DFT results

PdPtCo2 in #129
functional: SevenNet-l3i5 (machine-learned potential)
shear modulus (Hill average): 77.64 GPa
Young's modulus (Hill average): 199.6 GPa
elastic constant C11: 333.5 GPa
elastic constant C12: 69.86 GPa
elastic constant C13: 120.8 GPa
elastic constant C33: 163.6 GPa

Sc2Zn2O5 in R3m
functional: DFT (r2SCAN)
lattice constant a: 3.341 Å
lattice constant c: 34.06 Å

BeZn4S3Te2 in R3m
functional: r2SCAN+rVV10+SOC
remark: doubtful: it includes the strain energy of another functional's geometry
formation energy: -0.7 eV/atom

Pb4Ca2TeSe3S2 in #25
functional: hybrid DFT (HSE06)
median energy of the optical transitions: 4.032 eV
energy of mixing from Ca2Pb4Te3Se3 and Ca2Pb4Se3S3 in the Pmmm structure: 0.215 meV/atom